Computed values

Q: What does WC give for Cd4PbS4Se (R3m, no. 160)?
A: The formation energy per atom is -0.58 eV per atom.

Q: What does PET-OMat-S (machine-learned potential) give for Mn3Pd (Pm-3m)?
A: The formation energy per atom is 0.05 eV per atom.

Q: What does PBEsol give for NaTlS2 (R3m, no. 160)?
A: The formation energy per atom is -0.53 eV per atom.

Q: What does PBEsol give for Pb3CdTe3S (Pmmm, no. 47)?
A: The formation energy per atom is -0.36 eV per atom.

Q: What does PBEsol give for Ti3MoCuNi (I4/mmm)?
A: The formation energy per atom is -0.20 eV per atom.

Q: What does GAM give for Ta3GaB3 (Imm2) (remark: doubtful: it relaxed to a cell whose proportions differ from the given one's by over 8%)?
A: The formation energy per atom is -0.59 eV per atom.

Task: estimate the HSE06 result for Ga2Al2AsSb3 (P3m1).
Answer: formation energy per atom -0.28 eV per atom

Q: What does MS0 give for ordered Hg0.2Mg0.8S0.4Te0.6 (R3m, no. 160) (remark: doubtful: it includes the strain energy of another functional's geometry)?
A: The formation energy per atom is -1.00 eV per atom.